Calculated properties

| Crystal | Case | Method | Remark | s contribution to the local spin moment in the PAW sphere [electrons] | Atomic p spin population (PAW sphere) [electrons] | net spin of d character in the atom's projector augmented-wave sphere [electrons] |
|---|---|---|---|---|---|---|
| non-crystalline InGaZnO₄ | In atom (neighbours O at 2.10, 2.14, 2.19, 2.21 and 2.25 Å; nearest metal In at 3.23 Å; 4.96 Å from the defect) at an O vacancy (charge +1; the missing O was bonded to 1 In, 1 Ga and 2 Zn; nearest metals Ga at 1.9 Å, Zn at 2.2 Å, Zn at 2.3 Å, In at 2.5 Å and Zn at 3.3 Å) | LAK on r2SCAN geometries | a learned potential made the glass; it may ionize in a larger cell; this form is never the stable one in HSE06 | 0.008 | 0.002 | 0.000 |